## Ag4Pt2GaSi (P-6m2)
r²SCAN+rVV10+SOC results
density of states within about 0.2 eV of the Fermi energy: 0.412 states/eV per atom

## TaV3CN (Imm2)
DFT-PBEsol results
density of states within about 0.2 eV of the Fermi energy: 0.780 states/eV per atom
G_Hill: 107.6 GPa
VRH-averaged elastic modulus E: 279.0 GPa
ħω_p (directional average): 3.470 eV
orientation-averaged ρλ product: 11.76 10⁻¹⁶ Ω m²
Poisson's ratio (Hill): 0.297

## Hf2SnN (P63/mmc), lattice parameters set to Hf2GeN values
LDA (VWN) results
density of states within about 0.2 eV of the Fermi energy: 0.395 states/eV per atom

## marcasite FeTe2 (Pnnm), 4.5 GPa
DFT (LDA) results
density of states within about 0.2 eV of the Fermi energy: 0.112 states/eV per atom